Computed values

Task: estimate the HSE06 result for Mg2Ti3O8 (R-3m).
Answer: calculated smallest direct gap 4.40 eV and ρ_calc 3.53 g/cm^3